Crystal; Symmetry; System; Theory; Remark; Result
Ca5MgGa2; #69; cadmium substituting for calcium (14-fold site), 1 in 20; r2SCAN meta-GGA; -; density of states N(E) averaged over approximately EF ± 0.4 eV 0.770 states/eV per atom
Fr2Ni3S4; Fmmm; (110) surface, 10.1 Å film; r2SCAN meta-GGA; -; "average distance from each atom to its closest neighbor 2.458 Å; vertical distance between the film's topmost and bottommost nuclei 8.318 Å; min. internuclear distance 2.091 Å"
Sc2RuAl3; P63/mmc; Cd substituting for Al, 5.56% Cd; DFT (PBEsol); doubtful: the average over energy may be far from the value at the Fermi level itself, and can even change the other way; density of states N(E) averaged over approximately EF ± 0.4 eV 0.648 states/eV per atom
Mg2ScAu4Al; #166; neutral scandium-site vacancy, 32-atom cell, from the pure elements; r2SCAN meta-GGA; -; defect formation enthalpy ΔHf 2.39 eV